PET-OMat-S (machine-learned potential) run on TaRuBi (F-43m) finished: formation energy per atom = 0.06 eV per atom
DFT-PBEsol run on NbVO5 (P4/nmm) finished: formation energy per atom = -2.54 eV per atom
SevenNet-l3i5 (machine-learned potential) run on Hf2Zr2CN3 (P3m1) finished: formation energy per atom = -1.48 eV per atom
DFT (LDA) run on NaBaLaWO6 (F-43m) finished: formation energy per atom = -2.90 eV per atom
DFT (LDA) run on Co5PtNi2 (I4/mmm) (remark: doubtful: it includes the strain energy of another functional's geometry) finished: formation energy per atom = 0.04 eV per atom
SCAN run on YGe2TaO8 (I-4m2) finished: formation energy per atom = -2.60 eV per atom
DFT-PBEsol run on InGeGaTe3 (P3m1) finished: formation energy per atom = -0.18 eV per atom
DFT (LDA) run on HfNi2Cu (I-4m2) finished: formation energy per atom = -0.42 eV per atom
DFT (LDA) run on W2IrPt (P4/mmm) finished: formation energy per atom = -0.27 eV per atom
LAK run on Ca2Sn2GeP (P4mm) (remark: doubtful: it includes the strain energy of another functional's geometry) finished: formation energy per atom = -0.46 eV per atom
MACE-MPA-0 (machine-learned potential) run on Ga2NP (Pmm2) finished: formation energy per atom = -0.28 eV per atom
RPA@r2SCAN run on In2ZnHfN4 (Pm) finished: formation energy per atom = -0.48 eV per atom
optPBE-vdW run on HfZr2N (Immm) finished: formation energy per atom = -0.98 eV per atom
DFT (LDA) run on Cd3ZnSeTe3 (R3m) (remark: doubtful: it includes the strain energy of another functional's geometry) finished: formation energy per atom = -0.38 eV per atom
vdW-DF-C09 run on CaHfNbIr2 (I-4m2) finished: formation energy per atom = -0.56 eV per atom
MACE-MPA-0 (machine-learned potential) run on Zn4Cu (I4/mmm) finished: formation energy per atom = -0.03 eV per atom
WC run on Ni2AuGa (P4/mmm) finished: formation energy per atom = -0.24 eV per atom
hybrid DFT (HSE06) run on In4BNP4 (R3m) finished: formation energy per atom = 0.06 eV per atom
WC run on wolframite-type scandium niobate (P2/c) (remark: doubtful: it includes the strain energy of another functional's geometry) finished: formation energy per atom = -3.35 eV per atom
DFT (r2SCAN) run on Ba2ScAsS2O4 (I4/mmm) finished: formation energy per atom = -2.10 eV per atom
SCAN+rVV10 run on In4SeS3 (Cm) (remark: doubtful: the cell isn't fully relaxed) finished: formation energy per atom = -0.68 eV per atom
DFT-PBEsol run on HfIrRhNi (Pmmm) finished: formation energy per atom = -0.67 eV per atom
DFT (r2SCAN) run on Cu3BS4 (I-42m) finished: formation energy per atom = -0.42 eV per atom
SevenNet-0 (machine-learned potential) run on GaAlB2N4 (Pm) finished: formation energy per atom = -0.87 eV per atom